Simulation summary

Task: estimate the rVV10 result for a neutral Te vacancy (site 2 of 4) in TiMo3Te8 in Pmm2 (24-atom cell, from the pure elements).
Answer: energy of formation 2.9 eV